Within an independent-particle absorption spectrum (r2SCAN, shifted to HSE06's gap), ordered Rb0.5Na0.5SnP (P-6m2) (gap: HSE06, wavelength: 589, thickness: 500) is found to have a calculated blueshift of the optical absorption onset from the electronic band gap of 0.14 eV, a polarization anisotropy of the absorption onset of 0.85 eV, an α at λ = 589 nm of 8.35 per μm, a theoretical maximum solar cell efficiency for a film 500 nm thick of 26.4 %, a real refractive index (589 nm) of 3.50 and a Δn at 589 nm of 1.298. MgNiO3 (R-3) (gap: own, wavelength: 589, thickness: 500) was studied in r²SCAN, where its calculated blueshift of the optical absorption onset from the electronic band gap equals 0.10 eV, its polarization anisotropy of the absorption onset equals 0.00 eV, its α at λ = 589 nm equals 31.50 per μm and its theoretical maximum solar cell efficiency for a film 500 nm thick equals 26.6 %. BaSn2Te2S (Imm2) (gap: HSE06, wavelength: 589, thickness: 500) was studied in an independent-particle absorption spectrum (r2SCAN, shifted to HSE06's gap), where its calculated blueshift of the optical absorption onset from the electronic band gap equals 0.04 eV, its real refractive index (589 nm) equals 4.06 and its Δn at 589 nm equals 0.293. KAuCl3 (C2/m) was studied in an independent-particle absorption spectrum (r2SCAN+rVV10, shifted to HSE06's gap), where its calculated blueshift of the optical absorption onset from the electronic band gap equals 0.04 eV. Within an independent-particle absorption spectrum (r2SCAN, shifted to G0W0's gap), TiNbSbO6 (C2) (gap: G0W0, wavelength: 589, thickness: 500) is found to have a calculated blueshift of the optical absorption onset from the electronic band gap of 0.03 eV, a real refractive index (589 nm) of 2.39 and a Δn at 589 nm of 0.096. Within an independent-particle absorption spectrum (r2SCAN+rVV10, shifted to HSE06's gap), WTeO5 (P21) (gap: HSE06, wavelength: 589, thickness: 500) is found to have a calculated blueshift of the optical absorption onset from the electronic band gap of 0.16 eV, a polarization anisotropy of the absorption onset of 0.41 eV, an α at λ = 589 nm of 0.00 per μm, a theoretical maximum solar cell efficiency for a film 500 nm thick of 0.5 %, a real refractive index (589 nm) of 2.26 and a Δn at 589 nm of 0.205. Within an independent-particle absorption spectrum (r2SCAN, shifted to HSE06's gap), CsBrF (I4/mmm) (gap: HSE06, wavelength: 589, thickness: 500) is found to have a calculated blueshift of the optical absorption onset from the electronic band gap of 0.37 eV, a polarization anisotropy of the absorption onset of 1.06 eV, a theoretical maximum solar cell efficiency for a film 500 nm thick of 0.0 % and a Δn at 589 nm of 0.659. Within an independent-particle absorption spectrum (r2SCAN, shifted to HSE06's gap), ordered LiCd0.75Zn0.25P (I-42m) (gap: HSE06, wavelength: 1550, thickness: 500) is found to have a calculated blueshift of the optical absorption onset from the electronic band gap of 0.04 eV, a real refractive index (1550 nm) of 3.01 and a Δn at 1550 nm of 0.006. Within an independent-particle absorption spectrum (r2SCAN+rVV10, shifted to HSE06's gap), Tl2BiF5 (Amm2) (gap: HSE06, wavelength: 589, thickness: 500) is found to have a calculated blueshift of the optical absorption onset from the electronic band gap of 0.31 eV, a polarization anisotropy of the absorption onset of 1.06 eV, an α at λ = 589 nm of 0.00 per μm, a theoretical maximum solar cell efficiency for a film 500 nm thick of 0.0 %, a real refractive index (589 nm) of 1.97 and a Δn at 589 nm of 0.181. Within an independent-particle absorption spectrum (r2SCAN+rVV10, shifted to G0W0's gap), Cs2SCl5 (P4/mmm) (gap: G0W0, wavelength: 589, thickness: 500) is found to have a calculated blueshift of the optical absorption onset from the electronic band gap of 0.31 eV, a real refractive index (589 nm) of 2.28 and a Δn at 589 nm of 0.729. Bi4O7 (P-1) (gap: HSE06, wavelength: 589, thickness: 500) was studied in an independent-particle absorption spectrum (r2SCAN+rVV10, shifted to HSE06's gap), where its calculated blueshift of the optical absorption onset from the electronic band gap equals 0.25 eV, its real refractive index (589 nm) equals 2.60 and its Δn at 589 nm equals 0.105. Within an independent-particle absorption spectrum (r2SCAN+rVV10, shifted to HSE06's gap), magnesium niobate (MgNb2O6) (Pbcn) (gap: HSE06, wavelength: 589, thickness: 500) is found to have a calculated blueshift of the optical absorption onset from the electronic band gap of 0.09 eV, a real refractive index (589 nm) of 2.21 and a Δn at 589 nm of 0.112.